Computed values

1. wurtzite gallium arsenide(11$\bar{2}$0) surface, 12.0 Å thick: HSE06@PBE E$_{vac}$ − E$_{CBM}$ 3.65 eV; vs experiment: GaAs (F-43m): electron affinity 4.07 eV (300 K)
2. β-Si3N4 (P63/m), (0001) surface, 4.4 Å film: DFT-PBE E$_{vac}$ − E$_{CBM}$ 4.56 eV; vs experiment: Si3N4 (amorphous): electron affinity 2 eV
3. wurtzite cadmium telluride(10$\bar{1}$0) surface, 4.0 Å thick: r2SCAN+D4 E$_{vac}$ − E$_{CBM}$ 3.42 eV; vs experiment: CdTe (zinc blende, F-43m): electron affinity 4.3 eV
4. Al$_4$P$_3$As(010) surface (No. 8), 3.9 Å thick: DFT-PBE E$_{vac}$ − E$_{CBM}$ 3.74 eV
5. GaInP$_2$(100) surface (No. 31), 8.1 Å thick: revTPSS E$_{vac}$ − E$_{CBM}$ 3.65 eV
6. gallium phosphate (GaPO$_4$) (No. 82), (100)-oriented surface, 4.9 Å thick: DFT-PBEsol E$_{vac}$ − E$_{CBM}$ 5.21 eV
7. Pt$_4$Se$_7$Te, atomically thin sheet: DFT-PBE (remark: doubtful) E$_{vac}$ − E$_{CBM}$ 4.73 eV
8. HfSSe, neutral antisite Se on the S sublattice in a sheet, periodic cell with 36 atoms: SCAN E$_{vac}$ − E$_{CBM}$ 5.15 eV